Calculated properties

Compound; Space group; Method; Lowest ω_opt(Γ) (< 0 if imaginary) [cm-1]
Mg3WPd12; P4/mmm; SevenNet-l3i5 (machine-learned potential); 46.71